Simulation summary

ThPbK2S4 in P2/m was studied in r2SCAN+rVV10, where its E_form equals -1.65 eV per atom. Ga3AlSe4 in P63mc was studied in r2SCAN+rVV10, where its E_form equals -0.72 eV per atom. Within r2SCAN, Th2CdN2Se2 in P42/nmc is found to have an E_form of -1.77 eV per atom. Within r2SCAN, AuAg3La in P21/m is found to have an E_form of -0.37 eV per atom. MnBPO in Pmc21 was studied in r2SCAN, where its E_form equals -0.98 eV per atom. Ir7Ti4Si6 in Im-3m was studied in r2SCAN, where its E_form equals -0.92 eV per atom. Within r2SCAN, AgH3C5O3S in P-1 is found to have an E_form of -0.36 eV per atom. La4P3Se in Cmmm was studied in r2SCAN+rVV10, where its E_form equals -1.99 eV per atom. TlSrO2Br in P21/m was studied in r2SCAN+rVV10, where its E_form equals -1.75 eV per atom. YBaBS4 in P21/m was studied in r2SCAN, where its E_form equals -1.79 eV per atom. Pa2RaN4 in Fd-3m was studied in r2SCAN, where its E_form equals -1.67 eV per atom. C8H14K2O12 in P21/c was studied in r2SCAN+rVV10, where its E_form equals -0.99 eV per atom. Within r2SCAN, EuH2SiO4 in I-42d is found to have an E_form of -2.38 eV per atom. Within r2SCAN+rVV10, NbAgBaS4 in P21/m is found to have an E_form of -1.25 eV per atom. FeAt3O9 in P63 was studied in r2SCAN, where its E_form equals -0.58 eV per atom. ReThB4 in Cmmm was studied in r2SCAN, where its E_form equals -0.58 eV per atom.